Calculated properties

Crystal & System & Theory & Remark & (+3/+2) charge transition level above the a-In$_2$O$_3$ VBM [eV] \\
\hline
near-interface Al_In plus H in an a-HfO$_2$/a-In$_2$O$_3$ stack & d$_{int}$ = 3.0 Å (in a-In$_2$O$_3$, from interface #1) & HISS & one site in one model; a metastable level in HSE06; the glass itself may hold the carrier; the same calculation in HSE06 missed its lab check & 2.69 \\